Compound  Symmetry  System  Method  Remark  Result
a-In–Ga–Zn–O with cation ratio In:Ga:Zn = 2:1:3  -  In atom (bonded to 6 O; to 5 O without the defect; 3.06 Å from the defect) at an O vacancy (charge +2; the missing O was bonded to 2 In and 1 Zn; nearest metals Zn at 2.4 Å, Zn at 2.6 Å, In at 2.7 Å, In at 3.0 Å and In at 3.1 Å)  DFT-r2SCAN  such values missed their lab check, which had only other elements; a learned potential made the glass  ¹¹⁵In quadrupolar coupling constant C_Q 380 MHz; quadrupolar asymmetry 0.49
uncovered (110) face of molybdenum  -  band of the symmetric Mo-C stretch of C bonded to Co, three Mo and O (mixed with the skeletal bend at C bonded to Co, three Mo and O; one mode per cell) at the reacting site after the step CoCp(CO)2 → Co(C5H5)(CO)* + CO*, 1.1 nm² surface cell  r2SCAN+rVV10  not checked against measurements; the product may have lower forms  per-cell infrared absorption intensity for light polarized normal to the surface 13 km/mol
Zn_4/SiO2(101) (α-cristobalite, 2.4 OSiMe3 nm⁻², 2.4 OH nm⁻²)  -  lowest-energy structure found, unreacted with the surface  HSE06+D3(BJ)//r2SCAN+rVV10  the same calculation in r2SCAN+rVV10 missed its lab check  Eb/n relative to isolated gas-phase atoms (positive = bound) 0.36 eV; energy to split into supported clusters of 2 and 2 atoms 0.13 eV
a shorted capacitor of wurtzite Zn0.67Mg0.33O (0001) between B-ended TiB2(0001) electrodes  -  8 cation planes thick, ordered alloy with zigzag chains of the rarer cation, AlB2-type TiB2 strained to fit the film, abrupt single-domain model  r2SCAN+rVV10  not checked against measurements  bulk-averaged out-of-plane polar cation–anion offset Δz_bulk 0.61 angstrom
surface reaction SiH3N(C(CH3)(NCH(CH3)2))(CH(CH3)2)(ads) → iPr-amd(ads) + SiH3(ads) on Cu(111)  -  iPr-amd: N,N'-diisopropylacetamidinate  harmonic transition-state theory on rev-vdW-DF2  this method missed its lab check on barriers; a lower, chelated state may have been missed  log10 of the forward rate constant in s⁻¹ at 200 °C 7.5; log10 of the forward rate constant in s⁻¹ at 300 °C 8.4; log10 of the forward rate constant in s⁻¹ at 400 °C 9.0
a free-standing (010) film of 6 cation layers cut from polar orthorhombic (Pca21) HfO2  -  polar axis c, with 1 NH3 taken up on each face per 26 Å² cell  r2SCAN+rVV10  not checked against measurements; sensitive to the arrangement of H; the k-mesh can miss a band edge  electron affinity χ (two-surface average) 0.92 eV
initially unpassivated rhodium (111) surface with fluorine adsorbed to an areal density of 5.4 atoms/nm²  -  0.75 nm² supercell  r2SCAN+rVV10  r2SCAN+rVV10's magnetism here may be an artefact  average Bader partial charge on added F in an fcc hollow with 3-fold Rh coordination -0.62 e; mean F–Rh bond distance for F adsorbed in an fcc hollow and coordinated to 3 Rh 2.217 angstrom
a-In–Ga–Zn–O with cation ratio In:Ga:Zn = 1:3:6  -  O atom (bonded to 4 Zn; 3.19 Å from the defect) at an O vacancy holding one H (charge +1; as H on metal; the missing O was bonded to 1 Ga and 3 Zn; nearest metals Zn at 1.7 Å, Zn at 2.1 Å, Ga at 2.7 Å, Zn at 2.7 Å and Ga at 3.5 Å)  DFT-r2SCAN  not checked against measurements; a learned potential made the glass; without the cell's charged background, about 0.2 eV higher per unit of positive charge; with the core hole its sign may differ  initial-state oxygen 1s core-electron binding energy minus its mean value in the film without defects 0.56 eV; initial-state O 1s core-level shift (CLS) from the same atom's binding energy in the pristine structure 0.10 eV
rutile SnO2  P42/mnm  N on O's site next to Zn on Sn's site, charge +2, spin 1/2, about C1 symmetry, nucleus: Sn with 6 O at 2.03 to 2.30 Å, 3.34 Å from the atom with the most spin  DFT-HSE06  the isotropic part lacks core polarization  smallest-magnitude principal value of the ¹¹⁹Sn hyperfine tensor -41.9 MHz; ¹¹⁹Sn HFC tensor principal value (second largest in magnitude) -42.4 MHz; largest-magnitude principal value of the ¹¹⁹Sn hyperfine tensor -50.3 MHz
P_Se-substituted γ-InSe (R3m) at an P fraction of 3.12% on the Se site, 5.3×10²⁰ cm⁻³  -  bulk, supercell with neutral dopants, site next to 3 In in the lower (−z) half-layer, fixed undoped r2SCAN+rVV10 lattice, Wyckoff site symmetry 3m, spin-orbit coupling omitted  TASK on r2SCAN+rVV10 geometries  the same calculation in HSE06 missed its lab check; another form is close in energy, and other methods may prefer it  theoretical shift in band-gap energy when the undoped host is given as many holes, balanced by a uniform negative background charge 0.018 eV; blue shift of the absorption edge of the undoped host at the same hole concentration in jellium 0.624 eV; m*_opt (undoped host + jellium, same hole concentration) 0.581 m₀; unscreened plasma energy Ep of the host crystal with the same hole density compensated by jellium instead of dopant ions 1.12 eV
4H-silicon carbide  P6_3mc, No. 186  aluminum-vacancy pair (Al_Si–V_C), energetically preferred configuration in each charge state  DD-r2SCAN  not checked against measurements  relaxation volume in charge state +1 with the Fermi level at the valence band maximum 2.1 Å^3; relaxation volume of the defect with charge +1, electron chemical potential at the CBM 2.5 Å^3; ∂E^f/∂ε_biax, (001) plane, tensile ε > 0, q = +1, EF = VBM -102 meV/%; formation energy change per unit tensile strain under [100] uniaxial stress, q = +1, EF at the valence band maximum -41 meV/%
ZnO (zinc(II) oxide)  -  nitrogen-vacancy pair (N_O–V_Zn), net spin moment: 1 μB for charge +2, 2 μB for charge +1  DFT-HSE06  one charge is never the lowest (negative U); the same atoms are lower as another defect; it has rearranged away from the named sites; the carrier changes its orbital on the way; one vibration describes it poorly; from an extrapolated curve; such barriers missed their lab check, and real ones can be far lower  classical electron-capture energy barrier from the crossing of the configuration-coordinate curves, initial charge +2 1.49 eV; electron capture barrier from Marcus theory (initial charge state +2) 0.23 eV; Marcus barrier for hole capture in charge state +1 0.12 eV
clean β-Si3N4(0001) surface  -  band of the C-H stretch of CH3 bonded to two Si (the 3rd highest in wavenumber of 3 such; one mode per cell) at the reacting site after the step SiMe3(NMe2) → SiMe3* + NMe2*, 1.5 nm² surface cell  DFT-PBEsol  the product may have lower forms  mean length of the bonds involved in the stretch 1.171 angstrom
H atom transfer from adsorbed CH3NCH2 to the Al-terminated NiAl(100) surface, leaving CH3NCH*  -  -  r2SCAN+rVV10//rev-vdW-DF2  the same calculation in rev-vdW-DF2 missed its lab check  activation barrier relative to the adsorbed reactant 0.70 eV; saddle-point energy with respect to the gaseous reactant -2.22 eV
breaking of the silicon–silicon bond in Si(OH)3-Si(OH)3 (a molecular model of silicon) by the OH⁻ ion in water  -  1 M etchant, 3 more waters treated explicitly, associative channel  ωB97M-V/C-PCM//B3LYP-D4  this method missed its lab check  ΔG(separated reactants → reactant complex) at 25 °C -25.3 kJ mol⁻¹; free energy of the Si–O bond-forming transition state TS1 relative to the isolated reactants at 25 °C 9.8 kJ mol⁻¹; Gibbs free energy at 25 °C of adduct intermediate Int1 referenced to the infinitely separated reactants -4.7 kJ mol⁻¹; ΔG_TS2 (Si-Si breaking, T = 25 °C, relative to the free reactants) 20.2 kJ mol⁻¹; ΔG(separated reactants → Int2) at 25 °C, with the bond cleaved and a new substituent on the central atom -29.2 kJ mol⁻¹; TS3 Gibbs energy vs. free reactants (2 H transfers, 25 °C) -13.5 kJ mol⁻¹
wet-etch intermediate for breaking the Sn-N bond of SnF3-NHSn(OH)3 (cluster model for the oxidised surface of Sn nitride) with aqueous HF  -  3 further explicit waters, etchant at 1 mol/L, a path on which the metal first binds the new group; at this point: with the bond whole and a new group other than water on the metal  B3LYP-D4/C-PCM  -  tin–nitrogen separation along the bond to the leaving group 2.195 angstrom; length of the new Sn-O bond 2.057 angstrom; angle subtended at the central atom by the added group and the leaving group 92 degrees
Zn2SiO4 in non-crystalline form  -  reaction Si-O + H2 → Si-H + H-O of one molecule with one Si-O bond, at a representative 1.68 Å Si–O bond, attacked Si coordinated by 4 O, leaving O by 1 Si and 3 Zn at 87°, 108° and 108° to the bond  transition-state theory on r2SCAN+rVV10  not checked against measurements; a learned potential made the glass; other bonds change too; the search is unsure in glasses with a metal; reducing the cations instead may be far more favourable; the highest of 2 saddles; no tunnelling or back reaction  log10 rate coefficient (s⁻¹, molecule already at the bond, 400 °C) -5.6; log10 per-bond rate (s⁻¹, equilibrated with 1 bar of gas, 400 °C) -12.5; log10 rate coefficient (s⁻¹, molecule already at the bond, 900 °C) 2.0; log10 per-bond rate (s⁻¹, equilibrated with 1 bar of gas, 900 °C) -4.5
GaAs (gallium(III) arsenide)  F-43m, No. 216  Ga-site Ti impurity at the Lomer edge dislocation with As core, Burgers vector 1/2⟨110⟩, line along ⟨110⟩, glide plane (001), core structure: 5/7 ring, one defect per 16.0 Å of line  DFT-r2SCAN  the crystal between the cell's cores is strongly sheared  dNN(Ti), bulk, q = 0 2.51 angstrom; net charge on the titanium atom from Löwdin population analysis, for the bulk defect with total charge 0 0.92 e; Hirshfeld magnetic moment of Ti in the bulk in charge state 0 0.88 μ_B; defect-induced volume change upon relaxation in the bulk, charge 0 5.9 Å^3
GaN (gallium(III) nitride)  -  indium-vacancy pair (In_Ga–V_N), charge 0, spin 1/2, about Cs symmetry, nucleus: Ga with 3 N at 1.93 to 1.97 Å, 3.32 Å from the atom with the most spin, mean of 2 alike  DD-PBE0 on HSE06 geometries  -  CQ(⁶⁹Ga) 34.8 MHz; Voronoi atomic spin population ρ 0.126 electrons
OsAl  Pm-3m  Ga on Os's site, rich limits set by the pure elements or spontaneous vacancies, ignoring other compounds  optB86b-vdW on r2SCAN geometries  not checked against measurements  defect formation energy of dissolved Ga, Os-rich chemical potentials, bulk Ga reference 0.45 eV; defect formation energy of dissolved Ga, Al-rich chemical potentials, bulk Ga reference -0.28 eV
non-crystalline In-Zn oxide of metal composition In:Zn = 1:1  -  In atom (bonded to 6 O; 3.49 Å from the defect) at an O vacancy holding one H (charge +1; as H on metal; the missing O was bonded to 1 In and 3 Zn; nearest metals In at 1.8 Å, Zn at 2.1 Å, Zn at 2.3 Å, Zn at 3.1 Å and Zn at 3.3 Å)  LAK on r2SCAN geometries  such values missed their lab check, which had only other elements; a learned potential made the glass; includes a lasting rearrangement of the glass  ¹¹⁵In quadrupolar coupling constant C_Q 161 MHz
hafnon (hafnium orthosilicate)  -  antimony replacing hafnium, net spin moment: 0 μB for charge +1, 1 μB for charge 0  DFT-HSE06  one charge is never the lowest (negative U); such values missed their lab check  PL FWHM (0 K, electron capture, initial charge +1) 0.71 eV; emission FWHM at 0 K for hole capture in charge state 0 0.63 eV
initially unpassivated ruthenium (10-10) surface with chlorine adsorbed to an areal density of 6.5 atoms/nm²  -  removal of one surface atom as RuCl3(g), 0.92 nm² supercell  RPBE//r2SCAN+rVV10  not checked against measurements; an upper bound; r2SCAN+rVV10's magnetism here may be an artefact  ΔE_removal at the most favorable site found, with any ligands drawn from the surface 5.74 eV
amorphous Al2O3 sandwiched between Mo(110) electrodes with 6.2 additional O atoms/nm²  -  Al atom (bonded to 4 O at 1.76 to 2.04 Å and 1 N at 1.85 Å; bonded to the added N; 2.6 Å into the amorphous Al2O3 from the electrode's outer plane) at N on O's site (1.0 Å outside the electrode's outer plane) in a stack  PBEsol ΔSCF on r2SCAN geometries  atoms' shifts narrowly missed their lab check; one small model of the interface; the stack has a lower, rebuilt form; includes a wider rearrangement of the stack; atoms move off their sites; the frozen core made Al's shifts 12% off in test molecules  Al 2p core-level shift (CLS) referenced to the same atom in the defect-free cell -0.39 eV; Al 2p ΔBE, initial-state part (with defect minus without, same atom) -0.52 eV; Al 2p ΔBE, final-state part (with defect minus without, same atom) 0.13 eV
zinc-blende ZnS  -  silver-sodium pair (Ag_Zn–Na_Zn), energetically preferred configuration in each charge state  DFT-r2SCAN  the pair may not be bound; not checked against measurements  (-1/-2) defect level above the top of the valence band 0.98 eV; pressure coefficient of ε(-1/-2) − EV 7 meV/GPa; pressure coefficient of EC − ε(-1/-2) 52 meV/GPa
NbN (niobium mononitride)  Fm-3m, No. 225  fully relaxed (110)[001] shear deformation  DFT-r2SCAN  in r2SCAN the structure is unstable, or nearly so, even before it's strained  true (Cauchy) shear stress when sheared by 35% 32.8 GPa; true (Cauchy) shear stress when sheared by 38.5% 40.2 GPa; true (Cauchy) shear stress when sheared by 42% 48.2 GPa; true (Cauchy) shear stress when sheared by 45.5% 56.4 GPa; true (Cauchy) shear stress when sheared by 47.2% 59.8 GPa; true (Cauchy) shear stress when sheared by 48.1% 61.4 GPa
the second transition state in the aqueous cleavage of the Si-O bond of Si((CH2)3NH2)(OH)2-OSiH3 (a cluster model of a low-k film or a silane's monolayer) by acid hydrolysis with H3O⁺  -  3 further explicit waters, etchant at 1 mol/L, associative path; at this point: H transfer  ωB97M-V/SMD//B3LYP-D4  -  Si-O Wiberg bond order (bond to the leaving group) 0.51; IAO net charge q(Si) of the central atom 1.76 e; partial charge on the leaving oxygen from intrinsic atomic orbital analysis -1.01 e
PtCl2(CO)2 + N2O → PtOCl2(CO)2 + N2 (O transfer, gas phase)  -  -  PBE0-D3(BJ) on a saddle from the learned potential OrbMol-v2  not checked against measurements; DFT didn't confirm this saddle; strong spin-orbit coupling is left out; a far lower saddle may exist  Eel(TS) − ΣE_el(isolated reactants) for the singlet path 277.7 kJ mol⁻¹
aqueous cleavage of the Si-N bond of Si(OH)3-N(SiH3)2 (a cluster model of silicon nitride) by acetic acid  -  1 M etchant, 3 more waters treated explicitly, associative channel  ωB97M-V/C-PCM//B3LYP-D4  this method missed its lab check; the change with temperature is unreliable; ωB97M-V's Si-N barriers are far below those from measured etch rates  log₁₀(k_TST/s⁻¹) per bond (80 °C, [etchant] = 1 M) -1.1
adsorbate-free (0001) surface of the α polymorph of Al2O3  -  band of the antisymmetric Si-C stretch of CH3 bonded to Si (mixed with the rock of CH3 bonded to Si; 2 modes per cell) at the reacting site after the step SiMe3(NMe2) → SiMe3* + NMe2*, 1.4 nm² surface cell  r2SCAN+rVV10  other bonds also changed, which the equation doesn't show; the product may have lower forms  mean length of the bonds involved in the stretch 1.863 angstrom; axial component of the bond's Cartesian interatomic force constant 14.8 eV/Å²; relative weight of the specified vibration in the band 52 %
Si2H6 adsorbed on Si0.5Ge0.5(100), with OH on each dimer's Si and H on its Ge, on alternate sides of the row  -  coverage 0.82 per nm², intact  r2SCAN+rVV10  one random arrangement of the alloy; at best metastable, as a reacted form is lower in r2SCAN+rVV10  energy cost of deforming the surface to its adsorbed geometry 0.04 eV; ΔE_def of the adsorbate 0.06 eV; interaction energy between the deformed adsorbate and the deformed surface -0.56 eV; nonlocal correlation contribution to the adsorption energy (dispersion) -0.27 eV
amorphous Ga-Zn oxide (Ga:Zn = 1:5)  -  O atom (bonded to 4 Zn; 3.88 Å from the defect) at interstitial H (charge +1; as a hydroxyl; nearest metals Zn at 2.4 Å, Zn at 2.6 Å, Zn at 3.1 Å, Ga at 3.1 Å and Zn at 3.1 Å)  DFT-r2SCAN  such values missed their lab check; a learned potential made the glass  C_Q(¹⁷O) 3.55 MHz; quadrupolar asymmetry 0.10